DFT results

[r2SCAN+rVV10] HBr/anatase-TiO2(001) (coverage 5.5 nm⁻², clean starting surface), A = 1.28 nm² per surface cell (remark: a rebuilt layer, which a real surface needn't reach; the starting surface has a lower form): mean Bader charge (added Br bonded to 1 Ti) = -0.56 e, mean Br-Ti bond length (added Br bonded to 1 Ti) = 2.504 Å
[r2SCAN+rVV10] Ge(111) bearing one H per top Ge atom, following adsorption of 0.8 HCl per nm², A = 1.25 nm² per surface cell (remark: a rebuilt layer, which a real surface needn't reach): mean Bader charge (added H bonded to 1 Ge) = -0.35 e, mean H-Ge bond length (added H bonded to 1 Ge) = 1.551 Å
[r2SCAN+rVV10] α-quartz SiO2(0001) with 9.7 F per nm², after adsorbing 5.6 HF per nm², 1.44 nm² cell (remark: a rebuilt layer, which a real surface needn't reach): mean Bader charge (added F bonded to 1 Si) = -0.86 e, mean F-Si bond length (added F bonded to 1 Si) = 1.570 Å
[r2SCAN+rVV10] Si(111)-(2×2) with adatoms and rest atoms, originally bare, with an adsorbed HCl density of 5.9 nm⁻², A = 1.53 nm² per surface cell (remark: a rebuilt layer, which a real surface needn't reach): mean Bader charge (added Cl bonded to 1 Si) = -0.76 e, mean Cl-Si bond length (added Cl bonded to 1 Si) = 2.048 Å
[r2SCAN+rVV10] initially bare tetragonal SrTiO3(001), SrO-ended, after replacing 2.5 O per nm² by S, 1.21 nm² cell: mean Bader charge (added S bonded to 4 Sr and 1 Ti) = -1.45 e, mean S-Ti bond length (added S bonded to 4 Sr and 1 Ti) = 2.800 Å, mean S-Sr bond length (added S bonded to 4 Sr and 1 Ti) = 2.902 Å
[r2SCAN+rVV10] initially bare GaN(10-10), after adsorbing 8.1 F per nm², 0.99 nm² cell (remark: a rebuilt layer, which a real surface needn't reach): mean Bader charge (added F bonded to 2 Ga) = -0.77 e, mean F-Ga bond length (added F bonded to 2 Ga) = 1.945 Å
[r2SCAN+rVV10] CoSi2(111) (Si/Co/Si trilayer termination) + 8.2 O/nm² (adsorbed on the bare surface), A = 1.10 nm² per surface cell (remark: a rebuilt layer, which a real surface needn't reach): mean Bader charge (added O bonded to 2 Si) = -1.67 e, mean O-Si bond length (added O bonded to 2 Si) = 1.656 Å
[r2SCAN+rVV10] (0001) surface of AlN, three quarters of its topmost aluminum atoms capped by NH2 and the remainder by NH3, following adsorption of 4.0 HCl per square nanometer, A = 1.00 nm² per surface cell (remark: the polar slab has an unscreened field): mean Bader charge (added Cl held by hydrogen bonds alone) = -0.78 e
[r2SCAN+rVV10] β-Si3N4(0001) with 6.0 OH and 6.0 NH per nm², after adsorbing 4.0 HCl per nm², 1.50 nm² cell (remark: a rebuilt layer, which a real surface needn't reach; the starting surface has a lower form): mean Bader charge (added H bonded to 1 N) = 0.47 e, mean H-N bond length (added H bonded to 1 N) = 1.031 Å
[r2SCAN+rVV10] initially bare Pd(111), after adsorbing 3.8 Cl per nm², 0.79 nm² cell (remark: its electronic state is in doubt; r2SCAN+rVV10's magnetism here may be an artefact): mean Bader charge (added Cl bonded to 3 Pd, in an fcc hollow) = -0.40 e, mean Cl-Pd bond length (added Cl bonded to 3 Pd, in an fcc hollow) = 2.444 Å
[r2SCAN+rVV10] rearranged form of fluorinated α-Al2O3(1-102), with terminal F and bridging F, after replacing 0.8 O per nm² by 2 F each, A = 1.22 nm² per surface cell (remark: a rebuilt layer, which a real surface needn't reach): mean Bader charge (added F bonded to 2 Al) = -0.90 e, mean F-Al bond length (added F bonded to 2 Al) = 1.833 Å
[r2SCAN+rVV10] hydroxylated hexagonal La2O3(0001) (rearranged, surface OH) with 3.3 HCl/nm² adsorbed, A = 1.20 nm² per surface cell (remark: a rebuilt layer, which a real surface needn't reach): mean Bader charge (added H bonded to 1 O) = 0.58 e, mean H-O bond length (added H bonded to 1 O) = 0.992 Å
[r2SCAN+rVV10] gold (100) surface, bare before adsorption, with 17.8 × 10¹⁴ Cl atoms/cm² adsorbed, A = 1.34 nm² per surface cell (remark: a lower structure may exist; a rebuilt layer, which a real surface needn't reach): mean Bader charge (added Cl bonded to 2 Au, with at least one of those over 0.6 Å above it) = -0.37 e, mean Cl-Au bond length (added Cl bonded to 2 Au, with at least one of those over 0.6 Å above it) = 2.425 Å
[r2SCAN+rVV10] initially clean (100) surface of NbN after 10.3 N per nm² have each been replaced by 3 F, A = 0.78 nm² per surface cell (remark: a rebuilt layer, which a real surface needn't reach; the slab may be too thin): mean Bader charge (added F bonded to 2 Nb) = -0.69 e, mean F-Nb bond length (added F bonded to 2 Nb) = 2.077 Å
[r2SCAN+rVV10] initially bare GaAs(110), after adsorbing 8.9 H per nm², 1.35 nm² cell: mean Bader charge (added H bonded to 1 Ga) = -0.35 e, mean H-Ga bond length (added H bonded to 1 Ga) = 1.553 Å
[r2SCAN+rVV10] initially unpassivated 4H-SiC(11-20) with 14.9 nm⁻² adsorbed Br, A = 1.07 nm² per surface cell (remark: a rebuilt layer, which a real surface needn't reach): mean Bader charge (added Br bonded to 1 Si) = -0.68 e, mean Br-Si bond length (added Br bonded to 1 Si) = 2.215 Å
[r2SCAN+rVV10] initially clean (111) surface of Cu2O after 4.8 O per nm² have each been replaced by 2 Cl, A = 1.24 nm² per surface cell (remark: a rebuilt layer, which a real surface needn't reach): mean Bader charge (added Cl bonded to 2 Cu) = -0.53 e, mean Cl-Cu bond length (added Cl bonded to 2 Cu) = 2.141 Å
[r2SCAN+rVV10] hydrogen-terminated diamond(100) (2×1), a single H on every dimer atom, after 3.0 HCl per nm² have adsorbed, A = 1.01 nm² per surface cell (remark: a rebuilt layer, which a real surface needn't reach): mean Bader charge (added H bonded to 1 Cl) = 0.34 e, mean H-Cl bond length (added H bonded to 1 Cl) = 1.303 Å